Computed values

crystal & system & functional & remark & E$_{TS}$(covered) − E$_{TS}$(clean), both relative to the gas phase [eV] \\
\hline
the reaction CH3OH* → CH3* + OH* on Ru(0001) precovered with 1.9 (EtCp) per nm² & 1.59 nm² cell & r2SCAN+rVV10//rev-vdW-DF2 & the same calculation in rev-vdW-DF2 missed its lab check on clean surfaces' barriers; a structure isn't fully relaxed; it binds differently on the clean surface; the clean surface's cell may differ in width & -0.24 \\